Calculated properties

LiBa3SrB3N6 [R-3m, No. 166] was studied in PET-OMAD-S (machine-learned potential), where its energy of formation equals -1.07 eV per atom.
Within MS1, the (11-20) surface of LuCuO2 [R-3m] (6.8 Å film) is found to have a calculated smallest direct gap of 2.287 eV.
A neutral gold-on-ruthenium antisite in ZrRuAu2 [P4/mmm, No. 123] (supercell of 32 atoms) was studied in DFT (r2SCAN) (remark: doubtful), where its density of states within about 0.4 eV of the Fermi level equals 0.532 states/eV per atom.
the (10-10) Al3AsSb2 surface [P63mc, No. 186] (11.0 Å thick) was studied in MGGAC, where its ionization potential equals 5.46 eV.